## Zr$_{2}$Pt$_{2}$GaSb (No. 122), at a pressure of 1 GPa
PBEsol results
volume: 20.2 Å³ per atom

## Mn$_{2}$Co$_{4}$In$_{5}$Ga (No. 139)
PBEsol results
volume: 14.7 Å³ per atom

## Na$_{3}$BiS$_{4}$ (No. 121)
r2SCAN+SOC results
volume: 29.7 Å³ per atom

## TiNi$_{4}$Pt (No. 216)
PBEsol results
volume: 11.8 Å³ per atom